Brittle cleavage along a (100) sheet of F solutes occupying N lattice sites in TiN [Fm3̄m, No. 225] (2.79 F per nm² or 1 per 4 primitive cells of the plane, neutral cell, cut between atomic planes 2.12 Å apart, with Ti and N outermost on both sides, with F in the crystal before cleaving) was studied in r2SCAN meta-GGA, where its F Bader charge equals -0.89 e, its shortest fluorine-titanium distance equals 2.278 Å and its expansion perpendicular to the sheet equals 0.08 Å.
Within rev-vdW-DF2, AlEt3 adsorbed on θ-TaN(0001), with a full layer of NH in the places of the next N (coverage 1.12 per nm², intact) (remark: an idealized termination) is found to have a shortest adsorbate–surface Al–N distance of 2.10 Å.
Within HSE06-D3(BJ)//r²SCAN+rVV10, the reaction O-V(NMe2)3* + H2O → O-V(NMe2)2(OH)* + HNMe2 (co-reactant's ligand exchange; following O-H* + V(NMe2)4 → O-V(NMe2)3* + HNMe2; the grafted V is bonded to one O of the surface) on SiO₂(101) surface (α-cristobalite) bearing 4.9 OH/nm² as single silanols (1.63 nm² cell) (remark: not checked against measurements; the reference surface isn't in its lowest form; the reference surface relaxed to a lower form) is found to have an adsorption energy of the reactant before it reacts (negative values mean binding) of -0.53 eV, an energy change on going from the separated reactants to the separated products of -0.14 eV, a reaction energy at the most stable site found, from separated reactants to separated products of -0.39 eV, a reaction energy ΔE, separated reactants → adsorbed products (before desorption) of -0.74 eV and an energy of desorption of the gaseous product of 0.61 eV.
a 2D In₂S₃ monolayer of the α-In₂Se₃ structure type (at +4% biaxial strain, in a form with sixfold metals and the middle anion off-centre, on the polar form's lattice) was studied in r2SCAN meta-GGA (remark: not checked against measurements), where its total energy referenced to the polar state equals 119.81 meV per 5-atom cell.
Within r²SCAN on r²SCAN+rVV10 geometries, the reaction Si-C + H2S → Si-SH + H-C of one molecule with one Si-C bond in hydrogen-free a-SiOC containing 9 at.% carbon (Si₄₂C₁₀O₆₄ cell) (at one 1.88 Å bond picked as typical, with the attacked Si bonded to 2 O and 2 C, and the leaving C to 4 Si at angles of 87°, 109° and 139° to the bond) (remark: not checked against measurements; the glass is a bond-switching model) is found to have an E(pre-reaction complex) − E(empty glass) − E(free molecule) of -0.17 eV.
Within r²SCAN+rVV10, a shorted capacitor of polar (Pca21) Hf0.5Zr0.5O2 (111) between Pt(111) electrodes (6 cation planes thick, ordered alloy, fcc Pt strained to fit the film, abrupt single-domain model, polarization counted from cubic fluorite, with Al in place of all the outermost cations and 1/2 O removed for each outermost cation at its top interface, at the top electrode) (remark: this method missed its lab check; an electrode reconstructed; includes any change in the interface's bonding) is found to have a change in electron Schottky barrier height on polarization reversal (P away from minus toward the electrode) of -0.49 eV and an effective screening length λ of -0.066 Å.
A C atom (bonded to H, 2 C and Ru; one of 10 alike) of intact adsorbed RuCp2 on clean β-Si₃N₄(101̄0) surface (coverage 0.76 per nm²) was studied in r²SCAN+rVV10, where its d(C–H) equals 1.08 Å, its C–C bond length equals 1.42 Å, its d(C–Ru) equals 2.22 Å and its z − z(top heavy atom of the adsorbate-free surface) equals 3.3 Å.
Within r²SCAN+rVV10//rev-vdW-DF2, the reaction N(CH3)2* → CH3NCH2* + H* on Si-terminated NbSi2(10-12) precovered with 5.9 C per nm² (1.53 nm² cell) (remark: the same calculation in rev-vdW-DF2 missed its lab check on clean surfaces' barriers; the layer has a lower arrangement that the search missed; the surface itself rearranges; counts from the reactant's rearranged layer; the top may be too high, as its layer is in a higher form than the reactant's; the search may have missed a lower arrangement of the layer; the layer is metastable; a lower path, on which other bonds change too, may exist; the barrier may be too low, as DFT didn't follow the whole path) is found to have a ΔE_a,app (covered − clean), with gas-phase reference states of 0.77 eV.